DFT-r2SCAN predicts that orthorhombic Ca$_{2}$Cu$_{9}$Au [Immm, No. 71] has a r2SCAN electron-phonon resistivity at 300 K in the lowest-resistivity direction of 4.93 μΩ cm, a ρ$_{max}$/ρ$_{min}$ over crystal directions in r2SCAN of 1.76, an electrical resistivity due to phonon scattering at 77 K, calculated with Ziman's formula and the r2SCAN functional of 1.16 μΩ cm, a phonon-limited (1/ρ)(dρ/dT) at T = 300 K from r2SCAN of 0.356 % per K, a r2SCAN Drude scattering time τ at 300 K of 19.1 fs and a Drude plasma frequency calculated with r2SCAN of 6.18 eV. DFT-r2SCAN predicts that triclinic iron tetranitride [P$\bar{1}$, No. 2] has a r2SCAN electron-phonon resistivity at 300 K in the lowest-resistivity direction of 27.10 μΩ cm.